Simulation summary

| crystal | space group | system | theory | remark | result |
|---|---|---|---|---|---|
| amorphous phase of Co2Si | - | melt-quenched, ferromagnetic initial moments, static lattice, two-current model | r2SCAN + Kubo-Greenwood on PBEsol geometries | the same calculation in PBEsol missed its lab check on glasses; spin mixing could raise it; this functional tends to overestimate metals' moments; a learned potential made the glass | residual resistivity 180 μΩ·cm |
| RuAl | Pm-3m | randomly placed Zr atoms on Al sites, 2.8 defects per 100 lattice sites, i.e. 6% of the Al sublattice, static lattice, directionally averaged | r2SCAN + Kubo-Greenwood on PBEsol geometries | - | residual resistivity ρ0 12.4 μΩ·cm; residual resistivity per unit defect concentration 4.4 μΩ cm per % of sites |